First-principles data

r²SCAN + one-dimensional multiphonon theory with HSE06 coupling gives substitutional tungsten on the hafnium site in monoclinic hafnium oxide (total magnetic moment 1 μB for q = +1 and 2 μB for q = 0) (remark: other routes probably dominate; such values missed their lab check badly, and real capture can be far faster) a direct non-radiative multiphonon capture cross-section for electrons at 300 K, defect initially in charge state +1 of 9.5e-17 cm². B2GP-PLYP-D3(BJ)//ωB97X-D3(BJ) predicts that the gas-phase ion-pair formation e⁻ + Mo(EtCp)2H2 → Mo(EtCp)2H⁺ + H⁻ + e⁻ (remark: not checked against measurements; a ground state's spin is unsure) has a thermochemical threshold at 0 K of 8.24 eV. ωB97M-V/SMD//B3LYP-D4 predicts that the hydrolytic cleavage of the Ge–H bond in Ge(OH)$_3$-H in liquid water (microsolvated by 3 additional waters, in pure water, associative channel) (remark: this method missed its lab check) has a complexation free energy at 25 °C (reactant complex minus separated reactants) of 13.9 kJ mol⁻¹, a free energy of the adduct intermediate relative to the isolated reactants at 25 °C of 81.2 kJ mol⁻¹, a G(TS2) − G(separated reactants) for the Ge–H bond-breaking and H-transfer step at 25 °C of 145.4 kJ mol⁻¹ and a free energy of the product complex with respect to the isolated reactants at 25 °C of 2.7 kJ mol⁻¹. RPBE//rev-vdW-DF2 gives AlBr adsorbed on Al-terminated Al3Ti(110) (remark: the same calculation in rev-vdW-DF2 missed its lab check) an adsorption energy E$_{ads}$ (negative = bound) of -1.79 eV and a reaction energy of formation from solid aluminum, gaseous HBr and gaseous H$_2$ of -1.48 eV. RPBE gives a regular Al-O bond near the interface of amorphous HfO2 on amorphous Al2O3 (0.3 Å into the amorphous Al2O3 from interface 2, total charge 0, reaction: Al-O + H2O → Al-OH + H-O) (remark: one path at one site in one model; not checked against measurements) a formation energy of the initial state from the neutral site and gas-phase H$_2$O of 0.96 eV, an energy of the transition state with respect to the neutral site plus free H$_2$O of 2.02 eV and a final-state energy on the reaction path, measured from the unreacted neutral site and isolated H$_2$O of 1.92 eV. HISS predicts that Pd on Zn's site in wurtzite ZnO (space group P63mc) (net spin 2 μB at charge +2 and 3 μB at charge +1) (remark: a lower electronic state was found; one vibration describes it poorly; from an extrapolated curve; such values missed their lab check) has a HR factor, q = +2, starting at the q = +1 geometry of 34. DFT (LDA) gives polar orthorhombic (Pca21) HfO2 with Lu on 12.5% of the cation sites and Nb on 12.5% of the cation sites (stress-free, one quasi-random Hf24Lu4Nb4O64 cell, uniform polarization reversal with the polar and spacer layers swapping roles) (remark: not checked against measurements; another path to the same state is lower) an activation barrier for ferroelectric switching of 117.4 meV per formula unit. r²SCAN+rVV10 predicts that HfCl$_4$ on clean Ta(110) (molecular adsorption, coverage 0.81 nm⁻²) (remark: this method missed its lab check; partly dissociated, with a bond stretched by over 18%) has an adsorption energy (negative if bound) of -3.45 eV. DFT-r2SCAN gives an Al atom inserted into amorphous La$_2$O$_3$ (charge: +3, configurational average over supercells) (remark: a learned potential made the glass) a Bader charge of Al at the transition state of migration of 2.51 e, a transition-state total magnetic moment for migration of 0 μ_B, a nearest-neighbour distance of Al at the migration saddle point of 1.71 Å and a saddle-point strain energy of the amorphous network during migration of 6.78 eV. DFT-r2SCAN predicts that substitutional nitrogen on the phosphorus site paired with a phosphorus vacancy in zinc-blende gallium phosphide (space group F-43m) (most favourable atomic arrangement for each defect charge) (remark: not checked against measurements) has a relaxation volume (charge state -1, electron reservoir at the VBM) of -40.2 Å³, an Ω$_{rel}$ for q = -1 with E$_F$ at the conduction-band minimum of -37.1 Å³, a lower bound over defect orientations of the formation energy change per unit tensile biaxial strain in the (001) plane, charge -1, Fermi level at VBM of 148 meV/%, a maximum dE_f/dε over defect orientations for biaxial tensile strain in the (001) plane, q = -1, E$_F$ at the VBM of 444 meV/%, a rate of change of the formation energy with uniaxial-stress tensile strain along [110], q = -1, Fermi energy at the valence band edge, lowest value over orientations of 60 meV/% and a maximum strain derivative of the defect formation energy over orientations, uniaxial tension along [110], charge state -1, Fermi level at the VBM of 219 meV/%. r²SCAN+rVV10 gives a gain peak (mostly the Si-H stretch of SiH3 bonded to Sn) in the infrared difference spectrum (after less before, reacting groups only, field normal to the surface, 20 cm-1 line width) of the step SiH4(g) → SiH3* + H* (at the two atoms of one dimer (bare Si and bare Sn)) on clean, 2×1-reconstructed (001) face of silicon (simulation cell of 2.4 nm²) (remark: not checked against measurements; this method's intensities are noisy on Si and Ge, and weak ones by twofold or more; the product may have lower forms) an IR band strength gained per cell, quoted for a single line with the same peak height of 29 km/mol. BEEF-vdW on rev-vdW-DF2 geometries gives an ordered monolayer of the sulfonic acid C18H38O3S (R-SO3H → RSO3* + ½ H2, R = octadecyl) on pristine Co(0001) (3.81 molecules/nm², 1 per cell) (remark: this kind of calculation missed its lab check; such changes were mostly too negative) a ΔΦ of -0.35 eV. scalar-relativistic LDA gives the selenium–palladium neutral-atom pair in isolation (state: lowest found, energy reference: free atoms) (remark: not checked against measurements) a two-body interaction energy at 0.3 Å separation of 9578.6 eV, a two-body interaction energy at 0.4 Å separation of 4512.4 eV, a two-body interaction energy at 0.45 Å separation of 3224.9 eV, a two-body interaction energy at 0.5 Å separation of 2290.8 eV, a two-body interaction energy at 0.6 Å separation of 1240.3 eV and a two-body interaction energy at 0.7 Å separation of 730.5 eV. DFT-HSE06 predicts that substitutional germanium on the silicon site paired with substitutional nitrogen on the oxygen site in alpha-quartz silica (space group P3$_2$21) (charge +1, spin 1, about C1 symmetry, nucleus: N with 1 Si at 1.81 Å and 1 Ge at 1.90 Å, part of the defect and with the most spin) has a p-projected spin magnetization within the atom's PAW sphere of 1.175 electrons. scalar-relativistic r²SCAN predicts that an isolated pair of neutral Sb and Ta atoms (lowest electronic state found) has a HOMO energy at 0.9 Å of -5.33 eV, a HOMO energy at 1 Å of -4.74 eV, a HOMO energy at 1.1 Å of -4.94 eV, a HOMO energy at 1.2 Å of -4.47 eV, a HOMO energy at 1.3 Å of -4.37 eV and a HOMO energy at 1.4 Å of -4.35 eV. r²SCAN+rVV10 predicts that HCl-adsorbed InP(110) (surface density 6.1 HCl nm⁻², no preadsorbed species) (cell area 1.47 nm²) (remark: a rebuilt layer, which a real surface needn't reach) has a mean Bader charge before modification of surface P bonded to 1 H of the added atoms of -0.86 e, a mean Bader charge of surface P bonded to 1 added H, after modification of -0.13 e, an average backbond length to In before the modification for surface P bound to 1 of the added H (intact backbonds only) of 2.535 Å and a mean P–In back-bond length after modification, intact back bonds of surface P bonded to 1 added H of 2.544 Å. B3LYP-D4/C-PCM with no outer waters predicts that aqueous [Ti(SO4)2(H2O)4] (pentagonal bipyramidal, singlet, ligand bound by 3 sulfuryl O; ligand, in any protonation state: sulfate) has a highest harmonic frequency of 3811 1/cm. r²SCAN-D4/SMD//B3LYP-D4 gives the cleavage of the W–O bond by aqueous HF$_2$⁻ in the WO$_2$(OH)-OWO$_2$OH cluster model of WO$_3$ (microsolvated by 3 additional H2O, etchant at 1 M, associative route (new group binds the metal first), not the lowest identified) (remark: this method missed its lab check; the metal has fewer neighbors than in many solids, so may react far more easily than its film; the metal may hold too few waters; ωB97M-V's barriers on metals are below measured ones; forms with a further bridge, which can be much lower, were left out) an activation free energy at 25 °C (largest rise from the reactants or any earlier minimum) of 42.6 kJ mol⁻¹. r²SCAN+rVV10 gives polar orthorhombic (Pca21) ZrO2 with Y on 12.5% of the cation sites, Ce on 6.25% of the cation sites and compensating vacancies on 3.12% of the O sites (stress-free, one quasi-random Zr26Y4Ce2O62 cell) (remark: the polar phase is strongly distorted) an O effective coordination number of 3.4 and a mean bond length of oxygen atoms of 2.165 Å. rev-vdW-DF2 gives the bond scission of adsorbed N$_2$H$_4$ that gives NH$_2$NH* and H* on iridium (111) (remark: this method missed its lab check) a barrier height from the adsorbed reactant to the transition state of 0.69 eV and a TS energy vs. gas-phase reactant of -1.04 eV. optB88-vdW//PBE0-D3(BJ) gives the gas-phase reaction Sc(N(CH3)2)3 → ScH(N(CH3)2)2 + CH3NCH2 (remark: the same calculation in ωB97M-V missed its lab check on main-group barriers; the saddle lies below the separated products) an activation enthalpy at 298 K (one step) of 93.8 kJ mol⁻¹. DFT-HSE06 gives an O vacancy near the interface of amorphous Al2O3 on amorphous SiO2 (2.1 Å into the amorphous Al2O3 from interface 2, at a site bonded to 3 Al) (remark: one site in one model; the glass itself may hold the carrier; this method missed its lab check) a trap energy E$_T$ − E$_V$ for the 0/-2 transition, with respect to the a-Al$_2$O$_3$ valence band of 5.16 eV, a separation between the amorphous Al$_2$O$_3$ conduction-band edge and the 0/-2 trap level, E$_C$ − E$_t$ of 0.28 eV, a trap energy E$_T$ − E$_V$ for the 0/-2 transition, with respect to the a-SiO$_2$ valence band of 5.65 eV and a separation between the amorphous SiO$_2$ conduction-band edge and the 0/-2 trap level, E$_C$ − E$_t$ of 1.83 eV. r²SCAN on r²SCAN+rVV10 geometries predicts that a surface Ga atom (bonded to 4 O; 1.6 Å below the adsorbate-free surface's top heavy atom) beside the adsorbed product of the step O-H* + O-GaMe2* → (O)2GaMe* + CH4 (earlier: GaMe3 binds at O-H and loses Me as CH4) on amorphous InGaZnO$_4$ with a surface OH density of 6.9 nm⁻² (coverage = 0.86/nm2) (remark: one small patch, and a learned potential made the glass; the surface is metastable, as it has a lower form; the product may have lower forms) has a net Bader charge of the gallium atom in the ground state of 1.89 e and a Ga Bader charge (core-hole state, incl. hole charge) of 2.28 e. r²SCAN ΔSCF predicts that P on C's site next to a vacancy of C in 4H-SiC (space group P63mc) (4H polytype, charge +1, on the C site with 4 Si at 1.89 Å and the C site with 4 Si at 1.88 to 1.90 Å, atom: Si with 2 C at 1.87 Å, 1 P at 2.25 Å and 1 Si at 2.49 Å, 1.7 Å from the defect) (remark: such values missed their lab check; the frozen core may make Si's shifts 10 to 20% too large) has a Si 2p BE shift referenced to the same crystallographic site in the pristine host of 0.05 eV, a ΔE$_B$(Si 2p) relative to the perfect-crystal Si site average of 0.07 eV, an initial-state component of the silicon 2p XPS chemical shift, referenced to the same crystallographic site in the defect-free host of 0.47 eV and a final-state term of the Si 2p CLS (referenced to the equivalent site in the defect-free bulk) of -0.42 eV. B2GP-PLYP-D3(BJ)//ωB97X-D3(BJ) gives the gas-phase dissociative ionization e⁻ + Ga(OMe)3 → Ga(OMe)2 + OCH3⁺ (rearranged) + 2 e⁻ (remark: not checked against measurements) a thermochemical threshold at 0 K of 10.93 eV. rev-vdW-DF2 predicts that an α-In$_2$Se$_3$ homobilayer (both tetrahedrally coordinated sides at the outer surfaces) switching from AbBcA BaCcB to AbBcA CbAaC by interlayer sliding (site order: bottom to top, uppercase = anion) (remark: not checked against measurements; a layer's own planes slip at some shifts, so it may keep its form only by symmetry; sensitive to the choice of valence shells; a change to the β form may be easier than sliding) has an activation energy for interlayer sliding of 23.88 meV per unit cell and an area-normalised energy barrier to interlayer sliding of 1.676 meV/Å^2. DFT-PBEsol gives Si-substituted anatase TiO$_2$ (1 Si on Ti sites per 16 formula units) (stress-free, space group P-4m2, the ideal anatase cell's axes a ≤ b, single domain at 0 K and fixed strain) (remark: the same calculation in r2SCAN+rVV10 missed its lab check) a secant permittivity along b between ±1 MV/cm of 53.3, a b-axis polarisation at 1 MV/cm relative to zero field of 4.63 μC/cm2 and a b-axis energy storage density (ESD) at 1 MV/cm of 2.30 J/cm³. scalar-relativistic r²SCAN predicts that the argon–lead neutral-atom pair in isolation (lowest state found, E$_{int}$/V$_{nn}$, with V$_{nn}$ the nuclear repulsion energy) (remark: not checked against measurements) has a ratio of the interatomic potential to the unscreened nuclear Coulomb repulsion at 0.7 Å of 0.0235, a ratio of the interatomic potential to the unscreened nuclear Coulomb repulsion at 0.8 Å of 0.0164 and a ratio of the interatomic potential to the unscreened nuclear Coulomb repulsion at 0.9 Å of 0.0117. DFT-HSE06 gives near-interfacial V_O in an amorphous Al$_2$O$_3$/InGa$_3$Zn$_2$O$_8$ bilayer, both layers amorphous (mixed Ga/Zn coordination (2 Ga, 2 Zn), 5.0 Å inside a-InGa$_3$Zn$_2$O$_8$ from interface 2) (remark: one site in one model) a M$_{tot}$ (spin) for charge state +1 of 1 μ_B, a R$_{min}$(Zn-Zn) across the vacancy (charge +1) of 2.89 Å and a largest local magnetic moment by Hirshfeld analysis, on Zn, charge state +1 of 0.28 μ_B. scalar-relativistic r²SCAN predicts that the magnesium–technetium neutral-atom pair in isolation (lowest state found, E$_{int}$/V$_{nn}$, with V$_{nn}$ the nuclear repulsion energy) (remark: not checked against measurements; r2SCAN's free Tc atom has a configuration that isn't the lowest in CCSD(T)) has a ratio of the interatomic potential to the unscreened nuclear Coulomb repulsion at 1.5 Å of 0.00232, a ratio of the interatomic potential to the unscreened nuclear Coulomb repulsion at 1.6 Å of 0.00161, a ratio of the interatomic potential to the unscreened nuclear Coulomb repulsion at 1.8 Å of 0.000711, a ratio of the interatomic potential to the unscreened nuclear Coulomb repulsion at 2 Å of 0.000240, a ratio of the interatomic potential to the unscreened nuclear Coulomb repulsion at 2.2 Å of 1.92e-05 and a ratio of the interatomic potential to the unscreened nuclear Coulomb repulsion at 2.4 Å of -0.000170. scalar-relativistic r²SCAN predicts that the copper–gallium neutral-atom pair in isolation (energetically lowest electronic state obtained) has an energy of the next electron configuration found above the lowest at 0.3 Å separation of 0.30 eV, an energy of the next electron configuration found above the lowest at 0.35 Å separation of 0.13 eV, an energy of the next electron configuration found above the lowest at 0.4 Å separation of 0.55 eV, an energy of the next electron configuration found above the lowest at 0.45 Å separation of 0.09 eV, an energy of the next electron configuration found above the lowest at 0.5 Å separation of 0.41 eV and an energy of the next electron configuration found above the lowest at 0.7 Å separation of 0.49 eV. DLPNO-CCSD(T)/CBS//B3LYP-D4 plus ωB97M-V/SMD solvation gives the aqueous cleavage of the Si-N bond of SiCl(OH)2-NHSiH3 (a cluster model of nitride with leftover Cl) by acid hydrolysis with H3O⁺ (3 further explicit waters, etchant at 1 mol/L, an alternative to the lowest path found, associative path) (remark: this method missed its lab check; ωB97M-V's Si-N barriers are far below those from measured etch rates) an activation free energy at 25 °C (largest rise from the reactants or any earlier minimum) of 71.4 kJ mol⁻¹.